Within r²SCAN with HSE06's shift, a-SiO2–P2O5 (89.5 mol% SiO2, 10.5 mol% P2O5) (remark: a learned potential made the glass) is found to have a computed Tauc band gap of 7.91 eV and a refractive index at 633 nm of 1.481.
Within r²SCAN with HSE06's shift, amorphous As25Sb25Se50 (remark: a learned potential made the glass; this method failed a lab check: Tauc gap, between like materials) is found to have a computed Tauc band gap of 1.18 eV.
Within r²SCAN with HSE06's shift, amorphous As30Ge20Sb20Te30 (remark: a learned potential made the glass; this method failed a lab check: Tauc gap, between like materials) is found to have a computed Tauc band gap of 0.558 eV.
a-SiO0.92N0.72 was studied in r²SCAN with HSE06's shift (remark: a learned potential made the glass), where its computed Tauc band gap equals 5.49 eV and its refractive index at 633 nm equals 1.748.